Co1 Ga1 Mn1 Ni1 in #131 by r2SCAN meta-GGA => bulk modulus 180 GPa
Al4 N6 Sc9 in #63 by r2SCAN meta-GGA => bulk modulus 135 GPa
Ca15 Ge1 S10 Se6 in #229 by r2SCAN+rVV10 => bulk modulus 60 GPa
Hf1 Se4 Zr1 in #10 by r2SCAN+rVV10 => bulk modulus 35 GPa
B6 Cr1 Y2 in #55 by r2SCAN meta-GGA => bulk modulus 187 GPa
Ba6Ru3O14 in P3 by r2SCAN meta-GGA => bulk modulus 42 GPa
V15AlB16 in Pmm2 by r2SCAN meta-GGA => bulk modulus 279 GPa
Pd2 Te1 Ti3 in #139 by r2SCAN meta-GGA => bulk modulus 39 GPa